Ga<sub>4</sub>AlN<sub>2</sub>As<sub>3</sub> (Imm2, #44) by r2SCAN → formation energy -0.39 eV per atom
Pb<sub>2</sub>Sn<sub>2</sub>STe<sub>3</sub> (P4/mmm, #123) by PBEsol → formation energy -0.31 eV per atom
LaGeBi<sub>2</sub> (P4/mmm, #123) by PET-OMat-S (machine-learned potential) → formation energy -0.45 eV per atom
Mn-Co-Ni compound Mn<sub>3</sub>Co<sub>3</sub>Ni<sub>4</sub> (P3m1, #156) by PBEsol → formation energy 0.00 eV per atom
CsAgAu<sub>2</sub>Se<sub>2</sub> (cesium silver gold selenide) (C2/c, #15) by MS0 (remark: doubtful: it includes the strain energy of another functional's geometry) → formation energy -0.51 eV per atom
K<sub>2</sub>ScTlF<sub>6</sub> (potassium scandium thallium fluoride) (R3, #146) by PBEsol → formation energy -3.07 eV per atom
InB5N3P3 (Cm) by PBEsol → formation energy -0.38 eV per atom
U-Au-Sn compound UAu<sub>2</sub>Sn (R-3m, #166) by r2SCAN (remark: doubtful: it includes the strain energy of another functional's geometry) → formation energy -0.37 eV per atom
MgTi2C (R-3m) by PET-OMat-S (machine-learned potential) → formation energy -0.51 eV per atom
AgIn4I5 (R-3m) by LAK (remark: doubtful: it includes the strain energy of another functional's geometry) → formation energy -0.72 eV per atom
KTl<sub>2</sub>TaSe<sub>4</sub> (potassium thallium tantalum selenide) (I-42m, #121) by r2SCAN → formation energy -0.92 eV per atom
Tl<sub>2</sub>PdF<sub>3</sub>Cl (Amm2, #38) by WC → formation energy -1.42 eV per atom
Pt5Co2Sn (I4/mmm) by HSE06 → formation energy -0.52 eV per atom
Cr3As (Pm-3n) by r2SCAN → formation energy 0.11 eV per atom
Li2HgSnSSe3 (Cm) by PET-OMAD-S (machine-learned potential) → formation energy -0.69 eV per atom
Mo-Co-Ni compound MoCo<sub>2</sub>Ni (P4/mmm, #123) by HSE06 (remark: doubtful: it includes the strain energy of another functional's geometry) → formation energy 0.51 eV per atom
Co2CuAl4 (R-3m) by LAK (remark: doubtful: it includes the strain energy of another functional's geometry) → formation energy -0.25 eV per atom
CaBi2HfO6 (P-6m2) by LDA → formation energy -2.30 eV per atom
Nb-W compound NbW<sub>5</sub> (C2/m, #12) by PET-OMAD-S (machine-learned potential) → formation energy -0.03 eV per atom
ScInSe<sub>2</sub> (scandium indium selenide) (R3m, #160) by RPA@r2SCAN → formation energy -1.35 eV per atom
Ca4As2HBr (R-3m) by r2SCAN → formation energy -1.40 eV per atom
YLuCu2In4 (Amm2) by MACE-MPA-0 (machine-learned potential) → formation energy -0.33 eV per atom
Ba<sub>3</sub>Fe<sub>2</sub>SnO<sub>9</sub> (barium iron tin oxide) (P-3m1, #164) by HSE06 (remark: doubtful: it includes the strain energy of another functional's geometry) → formation energy -2.04 eV per atom
Ti-Ta-Mo compound TiTa<sub>2</sub>Mo (Pm-3m, #221) by rMS-RPBEl (remark: doubtful: it includes the strain energy of another functional's geometry) → formation energy -0.04 eV per atom
K-Ba-Bi compound KBaBi (P-62m, #189) by r2SCAN → formation energy -0.88 eV per atom
Ge7Si6C (R3m) by PBEsol → formation energy 0.18 eV per atom
Ru-Co-Ni compound Ru<sub>2</sub>Co<sub>2</sub>Ni<sub>5</sub> (C2/m, #12) by r2SCAN (remark: doubtful: it includes the strain energy of another functional's geometry) → formation energy 0.12 eV per atom
Ta-Pt-Pb compound TaPt<sub>6</sub>Pb (Cmmm, #65), Cmmm ordered phase by BEEF-vdW (remark: doubtful: it includes the strain energy of another functional's geometry) → formation energy -0.31 eV per atom
MoTaS4 (P-6m2) by rMS-RPBEl (remark: doubtful: it includes the strain energy of another functional's geometry) → formation energy -0.81 eV per atom
AuCuAs2O2Se2 (P-4m2) by revTPSS (remark: doubtful: it includes the strain energy of another functional's geometry) → formation energy -0.26 eV per atom
BaSrY2O5 (P-1), P-1 order with 0% unlike pairs by HSE06 → formation energy -3.27 eV per atom
ZrNbSi<sub>2</sub>Bi<sub>2</sub> (P4mm, #99) by MS-PBEl → formation energy -0.31 eV per atom